## rock-salt gallium monotelluride [Fm-3m], substitutional Bi on the Ga site (BiGa), 1 out of 27
DFT (PBEsol) results
remark: doubtful
ΔE_sub: 0.56 eV

## α-phosphorus(V) nitride [C2/c], substitutional O on the N site (ON) (site 2 of 3), 1 out of 20
TASK results
theoretical largest eigenvalue gap in the neighborhood of the Fermi level: 2.267 eV
theoretical E_LUMO − E_HOMO: 2.267 eV
observed: P3N5 (amorphous): optical gap = 5.1 eV (film, approximate value)

## Hf2Se3Te [Pm], substitutional Sb on the Se site (SbSe) (site 2 of 3), 1 out of 12
PET-OMat-S+D3(BJ) (machine-learned potential) results
ΔE_sub: 2.30 eV

## Ni2CoMo [Cmcm]
DFT (PBEsol) results
compression modulus: 269 GPa

## Ti6CN [P-31c], neutral C vacancy (VC), 48-atom supercell
DFT (PBEsol) results
remark: doubtful: the average over energy may be far from the value at the Fermi level itself, and can even change the other way
N(E) within ~0.4 eV of EF: 0.956 states/eV per atom

## MgCo4Ga3 [R-3m], (11-20) surface, 6.1 Å film
DFT (PBEsol) results
N(E) within ~0.2 eV of EF: 1.141 states/eV per atom
spin polarization P close to the Fermi level: -52.07 %
largest single-site spin moment (m_max): 0.541 μB

## α-quartz SiO2 [P3221], V substituting for Si, 1 in 9
M06-SX results
theoretical largest eigenvalue gap in the neighborhood of the Fermi level: 3.772 eV
theoretical E_LUMO − E_HOMO: 3.772 eV
net spin magnetisation per cell: 1 μB
largest single-site spin moment (m_max): 0.961 μB
observed: undoped SiO2 (quartz, P3121): band gap = 9.0 eV (approximate)

## Rb3KTe2Br8I4 [Pm]
HSE06 hybrid DFT results
theoretical band-gap energy: 2.47 eV

## V4MgS8 [F-43m]
DFT (PBEsol) results
cell length a: 9.711 Å
crystal density: 3.515 g/cm3
mean nearest-neighbour distance: 2.331 Å
shortest interatomic distance d_min: 2.313 Å

## Rh6In3B2Sn2 [P-62m], neutral Sn antisite on the In site (SnIn), supercell size: 26 atoms, reference: pure elements
DFT (PBEsol) results
formation energy E_f: -0.42 eV

## (100)-oriented Ga2CuPdCa surface [I-4m2], film 4.2 angstroms in thickness
r²SCAN+SOC results
N(E) within ~0.2 eV of EF: 0.536 states/eV per atom

## Ti2MoCu [P4/mmm]
DFT (PBEsol) results
E_form: -0.15 eV per atom

## Ga2In3Sc3N8 [C2/m], neutral N vacancy (VN) (site 1 of 5), supercell size: 48 atoms, reference: pure elements
r2SCAN meta-GGA results
formation energy E_f: 2.74 eV

## AgCu2PS4 [Pmn21], Ir substituting for Ag, 1 in 4
HSE06 hybrid DFT results
theoretical largest eigenvalue gap in the neighborhood of the Fermi level: 1.183 eV
theoretical E_LUMO − E_HOMO: 1.183 eV
net spin magnetisation per cell: 2 μB
largest single-site spin moment (m_max): 0.982 μB

## BaTiO3 (barium titanium oxide) [C2221], substitutional Ca on the Ti site (CaTi) (site 1 of 2), 1 out of 6
MVS results
remark: doubtful
net spin magnetisation per cell: 2.02 μB
largest single-site spin moment (m_max): 0.446 μB

## CuPt7 [Fm-3m], substitutional Al on the Pt site (AlPt) (next to 12 Pt), 1 out of 28
r2SCAN meta-GGA results
N(E) within ~0.4 eV of EF: 0.995 states/eV per atom

## V2CaO4 [Cmcm], substitutional Cd on the vanadium site (Cd_V), 1 out of 12
mBEEF results
remark: doubtful: it includes the strain energy of another functional's geometry
ΔE_sub: 3.12 eV

## CaO (calcia), substitutional Ir on the Ca site (IrCa), 1 out of 16
r2SCAN meta-GGA results
cell length a: 4.768 Å
average of the 6 shortest interatomic distances from the doping site: 2.355 Å
change in average atomic volume: -1.670 %

## Zn5CdS2Se4 [P3m1], substitutional P on the Se site (PSe) (site 1 of 4), 1 out of 12
r2SCAN meta-GGA results
ΔE_sub: 2.14 eV

## (10-10)-oriented BiInO2 surface [P63/mmc], film 8.7 angstroms in thickness
DFT (PBEsol) results
surface formation energy: 0.71 J/m^2

## MoTiBa2O6 [Fm-3m]
HSE06 hybrid DFT results
remark: doubtful
N(E) within ~0.4 eV of EF: 0.361 states/eV per atom

## (100)-oriented Al5Zn2Ba surface [Immm], film 10.6 angstroms in thickness
DFT (PBEsol) results
N(E) within ~0.2 eV of EF: 0.339 states/eV per atom

## AlNi4PdP [P4/mmm], substitutional Ga on the Al site (GaAl), 1 out of 4
MACE-MPA-0 (machine-learned potential) results
ΔE_sub: 0.55 eV

## Al3In3P2As4 [C222], neutral Al antisite on the In site (AlIn) (next to 2 As and 2 P), 24-atom supercell
HSE06 hybrid DFT results
theoretical largest eigenvalue gap in the neighborhood of the Fermi level: 1.946 eV
theoretical E_LUMO − E_HOMO: 1.946 eV

## (010)-oriented CuPdLa2 surface [Amm2], film 3.9 angstroms in thickness
DFT (PBEsol) results
N(E) within ~0.2 eV of EF: 1.253 states/eV per atom

## (001)-oriented Nb6Ti2Zr surface [C2/m], film 14.0 angstroms in thickness
HSE06 hybrid DFT results
N(E) within ~0.2 eV of EF: 1.156 states/eV per atom

## Ba3STeSe [P2/m]
SevenNet-0 (machine-learned potential) results
E_form: -2.01 eV per atom

## RbAg2PS2Se2 [C2], Zn substituting for Ag, 1 in 8
r2SCAN meta-GGA results
cell length a: 10.73 Å
b-axis lattice constant: 6.607 Å
c-axis lattice parameter: 7.470 Å
average of the 5 shortest interatomic distances from the doping site: 2.562 Å
change in average atomic volume: 3.535 %

## Pd2Pt2La4AsP3 [Imm2]
MACE-MPA-0 (machine-learned potential) results
E_form: -1.35 eV per atom

## GaLiK2F6 [Fm-3m], substitutional Zn on the Ga site (ZnGa), 1 out of 4
PBEsol+D3(BJ) results
net spin magnetisation per cell: 1 μB
largest single-site spin moment (m_max): 0.238 μB

## BiCrS3 [P-1], Ti substituting for Bi, 1 in 6
r2SCAN meta-GGA results
net spin magnetisation per cell: 19 μB
largest single-site spin moment (m_max): 2.998 μB

## Au7Pt [Fm-3m], neutral Au vacancy (VAu) (next to 12 Au), Pt-rich environment, 32 atoms per supercell
optB88-vdW results
remark: doubtful: it includes the strain energy of another functional's geometry
formation energy E_f: 0.32 eV